DFT results

Within r²SCAN+U+rVV10, Ba2 Cl6 Cu1 in P2_1/c is found to have an average Bader charge of Ba of 1.62 e, an average Bader charge of Cu of 1.01 e and an average Bader charge of Cl of -0.71 e.
Within r2SCAN meta-GGA, Ba2Zn2Sn3 in Cmcm is found to have an average Bader charge of Ba of 1.19 e, an average Bader charge of Zn of -0.08 e and an average Bader charge of Sn of -0.74 e.
Within r2SCAN meta-GGA, Ag1 Ca1 Sb1 in P-62m is found to have an average Bader charge of Ca of 1.40 e, an average Bader charge of Ag of -0.23 e and an average Bader charge of Sb of -1.17 e.
Within r2SCAN meta-GGA, MoPt2Ge3 in Pmc21 is found to have an average Bader charge of Mo of 0.57 e, an average Bader charge of Pt of -0.70 e and an average Bader charge of Ge of 0.28 e.